First-principles data

According to r2SCAN+rVV10, Nb_Zr in Zr3Ta2Ge3 (P63/mcm, #193) (1 out of 12) (remark: doubtful: it includes the strain energy of another functional's geometry) has an energy of substitution of 0.9 eV.
According to TM, Te_Se in Na2H4NiSe2O10 (P-1, #2) (1 out of 4) (remark: doubtful: it includes the strain energy of another functional's geometry) has an energy of substitution of -0.4 eV.